{"formula": "tetragonal CoNb4Si", "sg": "#124", "case": "cell and coordinates from the r²SCAN meta-GGA", "xc": "LAK", "ρ₀λ product along a (constant mean free path approximation) [×10⁻¹⁶ Ω m²]": 19.1, "(ρ₀λ)_c, constant mean free path [×10⁻¹⁶ Ω m²]": 14.3, "ρ·λ (constant-MFP model, with ρ taken as 3/Tr σ) [×10⁻¹⁶ Ω m²]": 17.2}